r2SCAN+U predicts that Na2FeU2(C2O4)6·4H2O (#2) has a nearest neighbours (H–O) of 0.97 Å, a nearest neighbours (C–O) of 1.23 Å, a nearest neighbours (Fe–O) of 2.12 Å, a nearest neighbours (Na–O) of 2.32 Å and a nearest neighbours (U–O) of 2.35 Å.

DFT-r2SCAN gives Rb2AuHF6 (#139) a nearest neighbours (H–F) of 1.15 Å, a nearest neighbours (Au–F) of 1.93 Å and a nearest neighbours (Rb–F) of 3.01 Å.

DFT-r2SCAN predicts that RhMn2 (#63) has a nearest neighbours (Mn–Mn) of 2.62 Å and a nearest neighbours (Mn–Rh) of 2.65 Å.

r2SCAN+rVV10 gives RbAtBr4 (#15) a nearest neighbours (At–Br) of 2.74 Å and a nearest neighbours (Rb–Br) of 3.52 Å.

r2SCAN+rVV10 gives Ra6BiBr8 (R-3) a nearest neighbours (Ra–Br) of 3.33 Å and a nearest neighbours (Ra–Bi) of 3.56 Å.

r2SCAN+U predicts that VCrPbO5 (#15) has a nearest neighbours (V–O) of 1.69 Å, a nearest neighbours (Cr–O) of 1.92 Å and a nearest neighbours (Pb–O) of 2.22 Å.

DFT-r2SCAN predicts that Ga3PdCa4 (#25) has a nearest neighbours (Pd–Ga) of 2.52 Å, a nearest neighbours (Ga–Ga) of 2.65 Å, a nearest neighbours (Ca–Pd) of 3.05 Å and a nearest neighbours (Ca–Ga) of 3.09 Å.

r2SCAN+U gives CaNiP4O12 (C2/c) a nearest neighbours (P–O) of 1.47 Å, a nearest neighbours (Ni–O) of 2.04 Å and a nearest neighbours (Ca–O) of 2.24 Å.

DFT-r2SCAN predicts that Tl2Mn2TiSe4 (C2/m) has a nearest neighbours (Mn–Se) of 2.45 Å, a nearest neighbours (Ti–Se) of 2.72 Å and a nearest neighbours (Tl–Se) of 3.36 Å.

DFT-r2SCAN gives Ni4Ca2GeSb3 (#115) a nearest neighbours (Ni–Ge) of 2.47 Å, a nearest neighbours (Ni–Sb) of 2.47 Å and a nearest neighbours (Ca–Sb) of 3.26 Å.

DFT-r2SCAN gives Cd2P3Cl (#15) a nearest neighbours (P–P) of 2.19 Å, a nearest neighbours (Cd–P) of 2.54 Å and a nearest neighbours (Cd–Cl) of 2.72 Å.

DFT-r2SCAN gives U3PaNa4S8 (#166) a nearest neighbours (Pa–S) of 2.78 Å, a nearest neighbours (U–S) of 2.81 Å and a nearest neighbours (Na–S) of 2.91 Å.